When a HgZn2O3(010) slab in Fdd2, No. 43 (5.1 Å thick) is calculated with DFT-PBEsol, the ionisation energy is 5.86 eV.
When a neutral vacancy on the oxygen sublattice (site 4 of 9) in US2O9 in P-1, No. 2 (24-site supercell) is calculated with DD-RSH-CAM, the calculated widest DOS gap near the Fermi level E_F is 7.489 eV and the calculated E_LUMO − E_HOMO is 7.489 eV.
When a CaRu2CP(100) slab in Cmcm, No. 63 (5.7 Å thick) is calculated with DFT-PBEsol, the work function Φ is 4.06 eV.
When cadmium incorporated on the gold sublattice in Au4Cu4Ge in I4/mmm, No. 139 (1 of 12 replaced) is calculated with optB88-vdW, the electronic density of states near the Fermi level (within about 0.4 eV) is 0.298 states/eV per atom.
We ran DFT-PBEsol on P substituting for S in NaCNS in Pnma (1 in 8) and found that its calculated widest DOS gap near the Fermi level E_F is 2.771 eV and its calculated E_LUMO − E_HOMO is 0.207 eV.
When a neutral vacancy on the strontium sublattice in BaSrFe2O6 in P4/mmm, No. 123 (40-site supercell) is calculated with DFT-r2SCAN, the electronic density of states near the Fermi level (within about 0.4 eV) is 0.260 states/eV per atom, the spin polarization around the Fermi energy is -14.75 % and the maximum local spin moment is 3.286 μB.
We ran r2SCAN+D3(BJ)-ATM on a neutral vacancy on the antimony sublattice in Sc6WSb2 in P31m, No. 157 (27-site supercell) and found that its calculated E_LUMO − E_HOMO is 0.000 eV.
We ran DFT-r2SCAN on a TiPt(010) slab in Pnma, No. 62 (8.9 Å thick) and found that its calculated E_g is 0.00 eV.
When TiNb3NiCu3 in Pmm2 is calculated with DFT-PBEsol, the volume per atom is 14.4 Å3/atom.
We ran DFT-r2SCAN on an ordered Sr0.5Ca2.5Zn2(110) slab in P4/mmm, No. 123 (10.4 Å thick) and found that its surface formation energy is 0.61 J/m^2.
We ran MACE-MPA-0 (machine-learned potential) on Pt5Sn in C2/m and found that its K_0 is 207 GPa.
When iron incorporated on the manganese sublattice in TiW2Mn in F-43m, No. 216 (1 of 8 replaced) is calculated with DFT-r2SCAN, the substitution energy is 0.17 eV.
When the (100) surface of Ti3Zn2Ga in Cmmm (7.9 Å film) is calculated with DFT-HSE06, the electronic density of states near the Fermi level (within about 0.2 eV) is 0.741 states/eV per atom.
When a neutral vacancy on the tantalum sublattice (next to 2 Ir and 6 Mo) in Ta4Mo3Ir in Pmmm, No. 47 (32-site supercell) is calculated with r2SCAN+SOC, the electronic density of states near the Fermi level (within about 0.4 eV) is 0.621 states/eV per atom.
We ran PET-OMAD-S (machine-learned potential) on NbSn2S6 in P-31m, No. 162 (remark: doubtful: it includes the strain energy of another functional's geometry) and found that its E_f is -0.61 eV/atom.
When arsenic incorporated on the germanium sublattice in PdPtGe in P6_3mc, No. 186 (1 of 12 replaced) is calculated with DFT-PBEsol, the substitution energy is 0.52 eV.
When BaPtGaSnGe in Aem2, No. 39 is calculated with DFT-r2SCAN, the electronic density of states near the Fermi level (within about 0.4 eV) is 0.340 states/eV per atom, the G_VRH is 38.24 GPa, the VRH-averaged elastic modulus E is 97.60 GPa, the Poisson's ratio (Hill) is 0.276, the isotropic aggregate V_P is 3.839 km/s and the polycrystalline transverse sound velocity is 2.135 km/s.
When neutral antisite sulfur on the tellurium sublattice (next to 1 S, 3 Sb and 2 Te) in InSb3S2Te4 in P1, No. 1 (30-site supercell) is calculated with HISS+SOC (remark: doubtful: the step to a band edge, which was taken from another method's bands, may not hold here), the calculated widest DOS gap near the Fermi level E_F is 0.789 eV and the calculated E_LUMO − E_HOMO is 0.789 eV.
We ran DFT-PBEsol on Ge2Si5 in I-4m2 and found that its calculated widest DOS gap near the Fermi level E_F is 0.329 eV and its calculated E_LUMO − E_HOMO is 0.329 eV.
When a Zr2TaGe2(101) slab in P4/mbm, No. 127 (9.9 Å thick) is calculated with DFT-r2SCAN, the electronic density of states near the Fermi level (within about 0.2 eV) is 0.588 states/eV per atom.
When a Co2NiAl5(100) slab in I4mm, No. 107 (5.9 Å thick) is calculated with v2-sregTM, the work function Φ is 4.62 eV.
When HgMoIr2 in P4/mmm, No. 123 is calculated with DFT (LDA), the electronic density of states near the Fermi level (within about 0.4 eV) is 0.566 states/eV per atom.
When a neutral vacancy on the zirconium sublattice (site 1 of 2) in Zr3N2 in Immm, No. 71 (supercell size: 35 atoms, chemical potential limit: Zr-rich) is calculated with PET-MAD-S 1.6 (machine-learned potential), the E_form is 3.94 eV.
When CaZn3In in Fmm2 is calculated with BEEF-vdW, the electronic density of states near the Fermi level (within about 0.4 eV) is 0.441 states/eV per atom.